Simulation summary

According to RPBE on r2SCAN+rVV10 geometries, a short-circuited Ru(0001)/Hf0.5Zr0.5O2(111)/Ru(0001) capacitor with a polar Pca2_1 film (6 cation planes thick, ordered alloy, hcp Ru strained to fit the film, abrupt single-domain model, polarization counted from cubic fluorite, with Ta in place of all the outermost cations and 1/2 O added for each outermost cation at its top interface) (remark: not checked against measurements) has a Δ[(φ_n,top + φ_n,bottom)/2] between polarization states (up − down) of -0.12 eV and an up-polarity energy with respect to down polarity of -0.47 J/m^2.